With RPBE on rescaled r2SCAN geometries, we obtain for an unsupported Ø 0.63 nm nanowire with [110] axial orientation, made of columbium (No. 229) (8 atoms per repeat) (remark: not checked against measurements) a formation energy per atom relative to the parent bulk crystal at 0 K of 1.605 eV atom⁻¹ and a (E − E_bulk)/A at 0 K (A the nominal surface area) of 2.19 J m-2.

With RPBE on rescaled r2SCAN geometries, we obtain for a free-standing 0.76 nm thick (111) film of RuSi (Pm-3m) (9 atomic layers, both faces Si-terminated) (remark: not checked against measurements) an energy per atom relative to the bulk crystal at 0 K (excess atoms referenced to diamond-structure Si) of 0.287 eV atom⁻¹ and an excess energy per unit nominal surface area at 0 K with diamond-structure silicon as the reference for surplus atoms of 1.38 J m-2.

Calculations on an unsupported Ø 0.98 nm nanowire with [111] axial orientation, made of elemental tantalum (No. 229) (12 atoms per repeat) with RPBE on rescaled r2SCAN geometries (remark: not checked against measurements) yield a formation energy per atom relative to the parent bulk crystal at 0 K of 1.121 eV atom⁻¹ and a (E − E_bulk)/A at 0 K (A the nominal surface area) of 2.39 J m-2.

With PBEsol on rescaled r2SCAN geometries, we obtain for a free-standing 1.22 nm thick (11-20) film of Ru (P63/mmc) (9 atomic layers) (remark: not checked against measurements) a formation energy per atom relative to the parent bulk crystal at 0 K of 0.532 eV atom⁻¹ and a (E − E_bulk)/A at 0 K (A the nominal surface area) of 3.88 J m-2.

Calculations on an unsupported Ø 1.72 nm nanowire with [110] axial orientation, made of platinum (No. 225) (43 atoms per repeat) with r2SCAN on rescaled PBEsol geometries (remark: not checked against measurements) yield a formation energy per atom relative to the parent bulk crystal at 0 K of 0.416 eV atom⁻¹ and a (E − E_bulk)/A at 0 K (A the nominal surface area) of 1.89 J m-2.

Calculations on a freestanding 0.73 nm (11-20) film of tantalum(III) nitride (No. 187) (5 atomic layers) with RPBE on rescaled r2SCAN geometries (remark: not checked against measurements) yield a formation energy per atom relative to the parent bulk crystal at 0 K of 0.526 eV atom⁻¹ and a (E − E_bulk)/A at 0 K (A the nominal surface area) of 2.82 J m-2.

Calculations on an unsupported Ø 0.76 nm nanowire with [0001] axial orientation, made of molybdenum monophosphide (No. 187) (10 atoms per repeat, as Mo5P5) with PBEsol on rescaled r2SCAN geometries (remark: not checked against measurements) yield a formation energy per atom relative to the parent bulk crystal at 0 K of 1.067 eV atom⁻¹ and a (E − E_bulk)/A at 0 K (A the nominal surface area) of 2.28 J m-2.

Calculations on a freestanding 1.8 nm (111) film of cobalt metal (No. 225) (9 atomic layers) with DFT (PBEsol) (remark: not checked against measurements) yield a formation energy per atom relative to the parent bulk crystal at 0 K of 0.178 eV atom⁻¹ and a (E − E_bulk)/A at 0 K (A the nominal surface area) of 2.47 J m-2.

With PBEsol on rescaled r2SCAN geometries, we obtain for a freestanding 1.88 nm (110) film of cobalt disilicide (No. 225) (10 atomic layers) (remark: not checked against measurements) a formation energy per atom relative to the parent bulk crystal at 0 K of 0.164 eV atom⁻¹ and a (E − E_bulk)/A at 0 K (A the nominal surface area) of 1.97 J m-2.

Calculations on an unsupported Ø 0.95 nm nanowire with [100] axial orientation, made of ruthenium monoaluminide (No. 221) (16 atoms per repeat, as Al8Ru8) with PBEsol on rescaled r2SCAN geometries (remark: not checked against measurements) yield a formation energy per atom relative to the parent bulk crystal at 0 K of 0.998 eV atom⁻¹ and a (E − E_bulk)/A at 0 K (A the nominal surface area) of 2.88 J m-2.

With RPBE on rescaled r2SCAN geometries, we obtain for a free-standing 0.41 nm thick (110) film of Ir (Fm-3m) (3 atomic layers) (remark: not checked against measurements) a formation energy per atom relative to the parent bulk crystal at 0 K of 1.152 eV atom⁻¹ and a (E − E_bulk)/A at 0 K (A the nominal surface area) of 2.59 J m-2.

With PBEsol on rescaled r2SCAN geometries, we obtain for a free-standing 4.02 nm thick (110) film of IrAl (Pm-3m) (19 atomic layers) (remark: not checked against measurements) a formation energy per atom relative to the parent bulk crystal at 0 K of 0.084 eV atom⁻¹ and a (E − E_bulk)/A at 0 K (A the nominal surface area) of 2.02 J m-2.

With RPBE on rescaled r2SCAN geometries, we obtain for a freestanding 1.86 nm (111) film of copper (No. 225) (9 atomic layers) (remark: not checked against measurements) a formation energy per atom relative to the parent bulk crystal at 0 K of 0.089 eV atom⁻¹ and a (E − E_bulk)/A at 0 K (A the nominal surface area) of 1.09 J m-2.

With r2SCAN meta-GGA, we obtain for an unsupported Ø 0.62 nm nanowire with [100] axial orientation, made of molybdenum (No. 229) (6 atoms per repeat) (remark: not checked against measurements) a formation energy per atom relative to the parent bulk crystal at 0 K of 1.971 eV atom⁻¹ and a (E − E_bulk)/A at 0 K (A the nominal surface area) of 3.10 J m-2.

Calculations on a freestanding 4.99 nm (110) film of cobalt monoaluminide (No. 221) (25 atomic layers) with DFT (PBEsol) (remark: not checked against measurements) yield a formation energy per atom relative to the parent bulk crystal at 0 K of 0.067 eV atom⁻¹ and a (E − E_bulk)/A at 0 K (A the nominal surface area) of 2.40 J m-2.

With RPBE on rescaled r2SCAN geometries, we obtain for an unsupported Ø 1.23 nm nanowire with [2-1-10] axial orientation, made of osmium (No. 194) (23 atoms per repeat) (remark: not checked against measurements) a formation energy per atom relative to the parent bulk crystal at 0 K of 0.945 eV atom⁻¹ and a (E − E_bulk)/A at 0 K (A the nominal surface area) of 3.25 J m-2.